1. atomic N adsorbed on bare amorphous Al2O3, coverage 0.90 per nm²: r2SCAN+rVV10 (remark: one small patch, and a learned potential made the glass) shortest N-Al bond length between adsorbate and surface 1.85 Å, shortest N-O bond length between adsorbate and surface 1.50 Å
2. reaction Al(N(CH₃)₂)F* → AlF* + N(CH₃)₂* on Al-terminated D023-ZrAl₃(110): optB88-vdW//rev-vdW-DF2 (remark: this method puts whole depositions too far uphill) reaction energy E_rxn, non-interacting separate adsorbates 0.20 eV
3. oxygen vacancy (V_O) close to the interface between amorphous La₂O₃ and amorphous SiO₂, a-La₂O₃ side, 1.8 Å from interface 1, site with 4 La nearest neighbors: hybrid DFT (HSE06) (remark: one site in one model) net spin moment of the cell at charge 0 0.00 Bohr magnetons, shortest La–La internuclear distance across the vacancy with defect charge q = 0 4.00 Å
4. Hf1 O4 Zr1 (space group #7), W_Hf, polar orthorhombic phase, Hf and Zr in alternate (001) planes, charge -1, spin 3/2, about C1 symmetry, nucleus: O with 2 Zr at 2.11 to 2.24 Å, 1 W at 2.21 Å and 1 Hf at 2.24 Å, 2.21 Å from the atom with the most spin: hybrid DFT (HSE06) integrated p spin density inside the atomic PAW sphere 0.016 electrons
5. aminated m-HfO₂(001) with 3.8 bridging NH₂/nm² and 3.8 bridging OH/nm², surface Hf atom (bonded to 6 O and N, and to F of the adsorbate; 1.6 Å below the adsorbate-free surface's top heavy atom) beside intact adsorbed MoF6, adsorbate coverage of 0.95 per nm²: HSE06 ΔSCF on r2SCAN+rVV10 geometries (remark: its lab check passed, but had no case like this; the surface is metastable, as it has a lower form; at best metastable, as a reacted form is lower; less sure for a transition metal in a compound) Hf 4f7/2 CLS relative to the substrate component 0.45 eV
6. GaN(0001), with OH on three in four of the top Ga atoms and H2O on the rest, after adsorbing 3.8 HF per nm², removal of one surface atom as GaF3(g), 1.05 nm² cell: HSE06//r2SCAN+rVV10 (remark: not checked against measurements; a rebuilt layer, which a real surface needn't reach; an upper bound; the polar slab has an unscreened field; the starting surface has a lower form) lowest removal energy found among the sites, with any ligands supplied by the surface 3.45 eV
7. SiO2 on the polar faces of Al0.25Ga0.75N, Al atom (bonded to 4 N at 1.79 to 1.90 Å; 1.8 Å from the defect's centre; 1.5 Å into the Al0.25Ga0.75N from the interface at the N face (000-1) of Al0.25Ga0.75N) at an N dangling bond (backed by two Ga and one Al) (charge -1; 1.0 Å into the Al0.25Ga0.75N from the interface at the N face (000-1) of Al0.25Ga0.75N) in a stack: hybrid DFT (HSE06) (remark: one small model of the interface) aluminum partial atomic charge (IAO scheme, ground state) 1.08 e
8. chd adsorbed on Mo(110) precovered with 2.7 CH₂CHCH₂ per nm², 1.12 nm² cell, chd: 1,3-cyclohexadiene: r2SCAN+rVV10//rev-vdW-DF2 (remark: the same calculation in rev-vdW-DF2 missed its lab check on clean surfaces) binding energy to the surface (negative if bound) -1.99 eV, change in E_ads with respect to the pristine surface (positive = less strongly bound) 1.06 eV
9. Ru(0001) with a (2×2) O adlayer at quarter-monolayer coverage in hcp hollows, band of the rock of CH2 bonded to C and Zn (mixed with the rock of CH3 bonded to C; one mode per cell) at the reacting site after the step ZnEt2 → ZnEt* + Et*, computational cell 1.0 nm² in area: rev-vdW-DF2 (remark: such values missed their lab check in r2SCAN+rVV10; the product may have lower forms) ν̃_harm 610 cm-1
10. otherwise H-covered Si(111), band of the Si-H stretch of SiH bonded to three Si (one mode per cell) at the reacting site after the step BH3(g) → BH2* + H* (at two neighbouring top atoms (bare Si and bare Si)), 1.2 nm² cell: r2SCAN+rVV10 (remark: not checked against measurements; the product may have lower forms) IR intensity per cell with the field normal to the surface 11 km/mol
11. zinc-blende SiGe, (P_Si + B_Ge) complex, an ordered alloy, charge 0, C3v symmetry, atom: the defect's B, with 1 P and 3 Si as neighbours: DFT (r2SCAN) single-atom spring constant k_max along the stiffest direction with all other atoms clamped 11.7 eV/Å², on-site IFC (intermediate axis, other atoms fixed) 11.7 eV/Å², lowest eigenvalue of the single-atom Hessian (all other atoms frozen) 9.11 eV/Å²
12. a shorted capacitor of wurtzite AlN (0001) between Pt(111) electrodes, 8 cation planes thick, fcc Pt strained to fit the film, abrupt single-domain model, with 1 N removed and 1 O added for each outermost cation at its top interface: PBEsol on r2SCAN+rVV10 geometries (remark: not checked against measurements; an electrode reconstructed; such voltages were far off in lab checks, mostly with the wrong sign) built-in voltage Vbi (top minus bottom electron barrier, D = 0) -1.56 V